Computed values

We ran WC on Co substituting for Pt in La2PtAuZn4 (Amm2) (1 in 4) (remark: doubtful: it includes the strain energy of another functional's geometry) and found that its ΔE_sub is 2.18 eV. We ran MEAM (force field) on the (0001) VPd₃ surface (P6₃/mmc) (6.6 Å film) and found that its surface energy σ is 1.82 J/m2. We ran DFT-PBEsol on a neutral H interstitial in LiTcF6 (Fm-3m) (32-atom cell) and found that its density of states within about 0.4 eV of the Fermi energy is 0.973 states/eV per atom. We ran HSEsol on a neutral La vacancy in a sheet of LaHI2 (64-atom cell) and found that its computed width of the largest electronic gap close to E_F is 1.916 eV, its computed highest occupied to lowest unoccupied eigenvalue gap is 1.448 eV and its total spin magnetic moment of the cell is 3 μB. When Bi substituting for Te (next to 2 V and 1 Zr) in a sheet of Zr2VS4Te2 (1 in 6) is calculated with DFT-PBEsol, the density of states within about 0.4 eV of the Fermi energy is 0.484 states/eV per atom, the spin polarization near E_F is 33.56 %, the total spin magnetic moment of the cell is 2.961 μB and the highest spin magnetic moment among all atomic sites is 1.061 μB. We ran HSE12s on the (010) Sr₃Pd₂Sn₃ surface (C2/m) (11.7 Å film) (remark: doubtful: it includes the strain energy of another functional's geometry) and found that its surface energy σ is 1.04 J/m2. When Li₄Si₂TeSe₄S (Cm) is calculated with DFT-PBEsol, the electron effective mass is 0.55 m0. When a neutral vanadium vacancy defect in NbVO₅ (P4/nmm) (28-atom cell) is calculated with mBJ, the total spin magnetic moment of the cell is 5 μB and the highest spin magnetic moment among all atomic sites is 1.066 μB. We ran DFT-PBEsol on a neutral Sn self-interstitial in PdAg₅Sn₂ (P3m1) (32-atom cell) (remark: doubtful: the cell, or its vacuum, may be too small for this result) and found that its density of states within about 0.4 eV of the Fermi energy is 0.333 states/eV per atom. We ran r2SCAN+D3(BJ)-ATM on a neutral O vacancy defect (site 1 of 2) in Ca₃RuO₆ (R3̄) (40-atom cell) and found that its total spin magnetic moment of the cell is 10 μB and its highest spin magnetic moment among all atomic sites is 1.608 μB. We ran DFT-r2SCAN on Ag substituting for Cu (7-fold site) in SrCu3Ge2 (P63/mmc) (1 in 18) and found that its density of states within about 0.4 eV of the Fermi energy is 0.378 states/eV per atom. We ran DFT-r2SCAN on a neutral Ni vacancy defect in MoNiCu (P6̄m2) (36-atom cell) and found that its average outward breathing displacement of the defect's nearest neighbours is -0.030 angstrom and its max. displacement of host atoms is 0.109 angstrom.